First-principles data

We ran ωB97M-V//ωB97X-D3(BJ) on the gas-phase dissociation W(vtms)(CO)4⁻ (rearranged) → W(vtms)(CO)3⁻ (rearranged) + CO (vtms: vinyltrimethylsilane) (remark: not checked against measurements) and found that its ΔE of dissociation at 0 K is 1.53 eV.

When an Y atom occupying a Si lattice site in zinc-blende silicon carbide (defect charge +1, spin moment 2 μ<sub>B</sub>, concentration 1·10²⁰ cm⁻³, neglecting scattering by free electrons and holes) is calculated with PBEsol (partly with r²SCAN force constants) + T-matrix and Boltzmann transport (remark: the same calculation in r2SCAN missed its lab check on dopants that give free carriers; the defect's scattering is probably a little low; leaves out scattering by the defect's spin or reorientation; from a small supercell, whose images affect the defect strongly), the average inverse relaxation time for phonon-defect scattering at 2 THz (force-constant change ΔK only) is 1.6 ns⁻¹, the average inverse relaxation time for phonon-defect scattering at 3 THz (force-constant change ΔK only) is 16 ns⁻¹, the average inverse relaxation time for phonon-defect scattering at 4 THz (force-constant change ΔK only) is 260 ns⁻¹, the average inverse relaxation time for phonon-defect scattering at 6 THz (force-constant change ΔK only) is 230 ns⁻¹, the average inverse relaxation time for phonon-defect scattering at 8 THz (force-constant change ΔK only) is 140 ns⁻¹ and the average inverse relaxation time for phonon-defect scattering at 12 THz (force-constant change ΔK only) is 69 ns⁻¹.

When an unsupported (111) film with a thickness of 0.76 nm, made of cubic cobalt monosilicide (P2<sub>1</sub>3) (top surface Co-terminated (cut 0.71 Å above the next Si layer), bottom surface different, 12 atomic layers, ordered O coverage of 3 nm⁻² on the top surface only) is calculated with RPBE on rescaled r²SCAN geometries (remark: functionals differ widely on its moments), the density of states at the Fermi energy per conductor atom is 0.554 states/(eV atom).

We ran r²SCAN+rVV10 on rescaled r²SCAN geometries on the V_Ti–He complex in tetragonal TiAlN<sub>2</sub> (I4<sub>1</sub>/amd) (remark: not checked against measurements; the lone vacancy reconstructs, with one Al atom moved from its own site to a site of Ti) and found that its log10 of the vacancy concentration per host atom required to trap 50% of the He at 100 °C is -55.1, its log10 of the vacancy concentration per host atom required to trap 50% of the He at 400 °C is -30.5 and its log10 of the vacancy concentration per host atom required to trap 50% of the He at 800 °C is -19.2.

When the etch step (*Ge)2(*GeH)GeCl + HCl(g) → (*Ge)(*GeH)GeCl2 + *GeH (HCl breaking the Ge-Ge back bond) on H-terminated Ge(100)-(2×1) (one H per dimer atom) (A<sub>cell</sub> = 1.28 nm²) is calculated with rev-vdW-DF2//r²SCAN+rVV10 (remark: not checked against measurements), the initial-state adsorption energy E<sub>ad</sub> (negative for binding) is -0.31 eV and the E(product) − E(separated reactants) is 0.13 eV.

We ran HISS on interstitial Rh in gallium(III) arsenide (overall spin moment 1 μB when the defect charge is 0, 0 μB when it is -1) (remark: one vibration describes it poorly; such values missed their lab check) and found that its Huang-Rhys parameter for charge state 0, from the relaxed geometry of charge state -1 is 47, its effective harmonic phonon energy of the q = 0 potential energy curve in the 0/-1 configuration coordinate diagram is 9 meV, its Huang-Rhys parameter for charge state -1, from the relaxed geometry of charge state 0 is 69 and its effective harmonic phonon energy of the q = -1 potential energy curve in the 0/-1 configuration coordinate diagram is 8 meV.

When an F atom (bonded to Mo, and to Ti of the surface; F-Mo 2.06 Å, F-surface Ti 2.03 Å) of intact adsorbed MoF6 on (001)-oriented anatase TiO<sub>2</sub> after surface hydroxylation (4.7 × 10¹⁴ terminal OH groups/cm²) (adsorbed at an areal density of 0.78/nm²) is calculated with r²SCAN+rVV10 (remark: the real surface's full reconstruction is left out; at best metastable, as a reacted form is lower), the vertical offset Δz from the highest non-H atom of the pre-adsorption surface is 0.4 Å.

When the reaction Nb-O + H2 → Nb-H + H-O of one molecule with one Nb-O bond in Nb<sub>2</sub>O<sub>5</sub> (amorphous) (lowest-lying among such bonds considered) is calculated with r²SCAN+rVV10 (remark: this method missed its lab check on reaction energies; a learned potential made the glass; the search is unsure in glasses with a metal; reducing the cations instead may be far more favourable; the attacked bond doesn't fully break), the product-state energy with the free molecule plus empty glass as the zero of energy (negative = more stable) is -0.36 eV.

We ran transition-state theory on HSE06-D3(BJ) on r²SCAN+rVV10 geometries on h-BN monolayer (free-standing) with a four-atom hole from one N and its three neighbours, 6 rim atoms swapped for O, plus one P atom (remark: not checked against measurements; the atom probably desorbs more easily than it passes; assumes that the spin changes freely; rough, by a factor of ten or more; no tunnelling) and found that its log10 of the rate constant in s⁻¹ for crossing the barrier through the sheet from the landing site at 25 °C is -22.6 and its log10 of the rate constant in s⁻¹ for crossing the barrier through the sheet from the landing site at 400 °C is -3.9.

When an S atom (in C2H5S; bonded to C, and to Zn of the surface; accepting an H bond from O) of reacted EtSH (split into C2H5S (on Zn) and H (on O)) on bare wurtzite ZnO(10-10) (coverage 0.75 per nm²) is calculated with r²SCAN+rVV10 (remark: other products may be lower), the S–C bond length is 1.83 Å, the S–Zn bond length to the surface is 2.26 Å, the hydrogen-bond distance to the H of the donor O–H group is 2.05 Å and the vertical offset Δz from the highest non-H atom of the pre-adsorption surface is 2.0 Å.

We ran RPBE on r²SCAN geometries on Os<sub>i</sub> diffusion in orthorhombic titanium disilicide (Cmcm) (lattice constants a < c < b) (remark: not checked against measurements) and found that its E<sub>m</sub> along [100] is 3.18 eV, its upper bound on the migration barrier within the (010) plane is 3.33 eV, its upper bound on the barrier to 3D long-range migration, E<sub>m</sub> is 4.44 eV and its solution energy at the highest saddle point, relative to bulk Os is 4.59 eV.

We ran PBEsol on rescaled r²SCAN geometries on F<sub>i</sub> diffusion in hexagonal zirconium diboride (P6/mmm) (remark: not checked against measurements) and found that its classical energy barrier to three-dimensional migration (no ZPE) is 1.49 eV and its activation energy for three-dimensional migration including r2SCAN zero-point energy is 1.45 eV.

When a gain peak (mostly the scissor of OH2 bonded to Y) in the infrared difference spectrum (after less before, reacting groups only, field normal to the surface, 20 cm-1 line width) of the step Y-O-H* + HfCl4 → Y-O-HfCl3* + HCl (earlier: YCp3 binds at O-H and loses Cp as CpH, then H2O replaces the grafted group's Cp with OH, releasing CpH (twice)) on α-cristobalite SiO2(101) with 4.9 single silanols per nm² (1.6 nm² cell) is calculated with r²SCAN+rVV10 (remark: not checked against measurements; one OH had gained or lost an atom beforehand, which the equation doesn't show; noisy force constants; the product may have lower forms), the integrated absorption intensity A gained per cell, as for one IR line of equal height is 21 km/mol.

We ran r²SCAN on an In atom (bonded to 5 O; 3.12 Å from the defect) at an O vacancy holding one H (charge +1; as H on metal; the missing O was bonded to 2 In and 1 Ga; nearest metals Ga at 1.9 Å, In at 2.7 Å, Ga at 3.0 Å, Ga at 3.2 Å and In at 3.2 Å) in amorphous In-Ga oxide (In:Ga = 1:2) (remark: not checked against measurements; a learned potential made the glass; without the cell's charged background, about 0.2 eV higher per unit of positive charge; with the core hole its sign may differ) and found that its In 1s XPS binding energy shift (initial-state approximation) referenced to the mean of all In sites in the defect-free film is 0.05 eV and its In 1s binding energy shift without final-state effects, relative to the same atom in the absence of the defect is 0.23 eV.

When the gas-phase conversion of the N,N'-dimethylacetamidinate complex Rh(Me-amd)(CO) to RhH(Me-amd)(GeH<sub>3</sub>)(CO) by oxidative addition of GeH<sub>4</sub> (Me-amd: N,N'-dimethylacetamidinate) is calculated with ωB97X-D3(BJ), the germanium–hydrogen distance across the broken bond in the product is 2.04 Å, the MBO(Ge···H) for the cleaved bond in the product is 0.23, the d(Rh–Ge) of the new bond in the product is 2.37 Å, the Mayer bond order (MBO) of the newly formed Rh–Ge bond in the product is 0.86, the d(Rh–H) of the new bond in the product is 1.57 Å and the Mayer bond order (MBO) of the newly formed Rh–H bond in the product is 0.74.

When a Ga atom (bonded to 4 O at 1.85 to 1.91 Å) in amorphous In-Ga-Zn oxide (In:Ga:Zn = 1:3:6) (defect-free, quenched sample 5) is calculated with r²SCAN with semicore states (remark: such values missed their lab check; a learned potential made the glass), the ⁷¹Ga C_Q is 15.2 MHz.

When an O atom (neighbours Ga at 1.77 Å (which has 4 O), Ga at 1.78 Å (4 O); 1.89 Å from the defect) at an O vacancy (charge +2; the missing O was bonded to 3 Ga; nearest metals Ga at 2.4 Å, Ga at 2.7 Å, Ga at 2.8 Å, Ga at 3.0 Å and Ga at 3.0 Å) in a-Ga<sub>2</sub>O<sub>3</sub> is calculated with r²SCAN (remark: such values missed their lab check; a learned potential made the glass), the ¹⁷O quadrupole coupling constant (C_Q) is -5.73 MHz and the asymmetry η<sub>Q</sub> of the quadrupole coupling tensor is 0.48.

We ran LC-ωPBE-D3(BJ)/SMD//B3LYP-D4 on the aqueous reaction HF + SiF3(PH2) → SiF4 + PH3 (undissociated molecules at 1 mol/L in pure water, no explicit solvent) (remark: checked against only a few measurements; the continuum hydrates HF too weakly) and found that its reaction free energy at 25 °C is -92.6 kJ mol⁻¹.

When the reaction Mo(N(CH3)2)4* → Mo(CH3NCH2)(N(CH3)2)3* + H* on Mo(321) precovered with 3.0 N(CH3)2 per nm² (1.67 nm² cell) is calculated with harmonic transition-state theory on optB88-vdW//rev-vdW-DF2 (remark: the same calculation in rev-vdW-DF2 missed its lab check on clean surfaces' barriers; may be too fast, as any rise to the separated fragments isn't counted), the decadic logarithm of the forward rate coefficient in s⁻¹ at 200 °C is 8.3, the decadic logarithm of the forward rate coefficient in s⁻¹ at 300 °C is 9.0, the decadic logarithm of the forward rate coefficient in s⁻¹ at 400 °C is 9.6 and the base-10 logarithm of the reaction probability per incident gas molecule at 300 °C, if not blocked by the layer is 0.0.

We ran r²SCAN on AlAs (F-43m) with S on 3.12% of the As sites (6.8×10²⁰ cm⁻³) (periodic array of neutral dopants, at the undoped r2SCAN lattice, no spin-orbit coupling) (remark: the same calculation in HSE06 missed its lab check) and found that its Fermi level with the valence band maximum set to zero is 2.138 eV, its electron optical effective mass is 0.417 m₀ and its plasma energy E<sub>p</sub> without background dielectric screening is 1.50 eV.

When a surface Ru atom (bonded to 4 H and 9 Ru, and to Si of the adsorbate; 0.3 Å above the adsorbate-free surface's top heavy atom; one of 2 alike) beside intact adsorbed SiH2(NEt2)2 on Ru(0001), with a full layer of H in fcc hollows (coverage 0.63 per nm²) is calculated with r²SCAN ΔSCF on r²SCAN+rVV10 geometries (remark: its lab check passed, but had no case like this; at best metastable, as a reacted form is lower), the Ru 3d5/2 BE (vs. E<sub>F</sub>, one-point calibration to experiment) is 279.97 eV, the Ru 3d5/2 CLS relative to the substrate component is -0.02 eV, the initial-state part of BE(Ru 3d5/2) − BE(substrate Ru 3d5/2) is -0.15 eV and the Ru 3d5/2 XPS shift due to final-state effects, measured from the substrate's own peak is 0.13 eV.

We ran HSE on a Si vacancy with added 4 H near the interface of HfO<sub>2</sub> on Si(001) (at a depth of 3.1 Å in Si, measured from interface 1 between its upper (001) face and HfO<sub>2</sub>) (remark: one site in one model; not checked against measurements) and found that its binding energy (positive if bound) relative to 4 separate atoms of interstitial H 7.9 Å into the Si (Fermi level at the CBM of Si) is 7.62 eV.

When an O atom (bonded to 2 Si at 1.63 Å with an angle of 131°; 2.2 Å from the defect's centre; 0.8 Å into the 4H-SiC from the interface) at a Si vacancy (charge -1; spin moment 1 μB; 2.2 Å into the 4H-SiC from the interface) in a stack of SiO<sub>2</sub> on a 4H-SiC(11-20) substrate is calculated with PBEsol ΔSCF on HSE06 geometries (remark: atoms' shifts narrowly missed their lab check; one small model of the interface; the mean of any spin-split line; includes a wider rearrangement of the stack; atoms move off their sites), the O 1s binding energy shift with respect to the same atom without the defect is -0.70 eV.

We ran r²SCAN on monoclinic (P21/c) Hf0.5Zr0.5O2 with Ca on 6.25% of the cation sites and compensating vacancies on 3.12% of the O sites (clamped to the polar phase's (001) plane at +2% biaxial strain, in its own lowest orientation, one quasi-random Hf15Zr15Ca2O62 cell) (remark: not checked against measurements) and found that its energy referenced to the polar Pca21 film is -68.9 meV per formula unit.